First-principles data

Task: estimate the GGA-PBEsol result for Ca2Si2As2PBr3 (Cm) (remark: doubtful: the cell and its end members may not have kept one structure).
Answer: formation energy referenced to the Cm phases of Ca2Si2As3Br3 and Ca2Si2P3Br3 0.571 meV/atom